{"compound": "rutile SnO2", "space_group": "P42/mnm", "system": "vacancy of Sn, charge -2, spin 1, about Ci symmetry, nucleus: Sn with 6 O at 1.93 to 2.12 Å, 2.1 Å from the atom with the most spin, mean of 2 alike", "method": "PBEsol on HSE06 geometries", "remark": "this charge is never the stable one; the isotropic part lacks core polarization", "¹¹⁹Sn isotropic hyperfine parameter [MHz]": 112, "¹¹⁹Sn dipolar hyperfine coupling T (A∥ = a_iso + 2T) [MHz]": 2.38}